gallium mononitride, Li_{Ga}-Be_{i} associate, total spin moment of 1 μB in the +1 charge state and 0 μB in the 0 charge state by DD-r2SCAN (remark: it has rearranged away from the named sites; the same atoms are lower as another defect; from an extrapolated curve; such values missed their lab check) => relaxation energy (charge +1, from the geometry of charge 0) 0.61 eV, Huang Rhys factor (charge +1, from the geometry of charge 0) 15